Simulation summary

compound & symmetry & system & theory & remark & electronic density of states near the Fermi level (within about 0.4 eV) [states/eV per atom] \\
\hline
In5Al2N3As4 & No. 160 & Sn replacing In (site 5 of 5), 1 in 15 & DFT (r2SCAN) & - & 0.062 \\
Nb6CP2 & No. 12 & neutral Nb vacancy defect (3-fold site), 27-atom cell & optB88-vdW & - & 0.544 \\
PdAu3Al & No. 12 & neutral Pd antisite on the Au site (next to 4 Al, 8 Au and 1 Pd), 30-atom cell & DFT (r2SCAN) & - & 0.292 \\
YNbN2 & No. 194 & vanadium replacing Nb, 1 in 8 & hybrid DFT (HSE06) & doubtful: the average over energy may be far from the value at the Fermi level itself, and can even change the other way & 0.012 \\